1. CaLaGa3S7 (100) (Cmm2, #35): r2SCAN+rVV10 γ_surf 0.8 J/m2
2. Sc3IrSi3 (312) (Pnma, #62): DFT (r2SCAN) γ_surf 1.7 J/m2
3. Ti2ZnN (20-21) (P63/mmc, #194): DFT (r2SCAN) γ_surf 1.9 J/m2
4. CuAlTeSe (11-1) (Cc, #9): DFT (r2SCAN) γ_surf 0.4 J/m2
5. TaW2 (111) (Fmmm, #69): r2SCAN+rVV10 γ_surf 3.9 J/m2
6. Rb2Cd3SnP4 (111) (Cm, #8): DFT (r2SCAN) γ_surf 0.3 J/m2
7. Rb5Sb2P2 (100) (C2/m, #12): DFT (r2SCAN) (remark: perhaps lowered by a distortion) γ_surf 0.2 J/m2
8. Gd2O2Te (105) (I4/mmm, #139): DFT (r2SCAN) γ_surf 0.8 J/m2
9. NdZnGa3 (I4mm), (112) surface: DFT (r2SCAN) γ_surf 0.8 J/m2
10. Ta8Ru (310) (I4/mmm, #139): r2SCAN+rVV10 γ_surf 3.3 J/m2
11. ZnSc2O4 spinel (100): r2SCAN+rVV10 (remark: may be polar) γ_surf 1.9 J/m2
12. Sc6Al2O (Fm-3m), (111) surface: DFT (r2SCAN) γ_surf 1.2 J/m2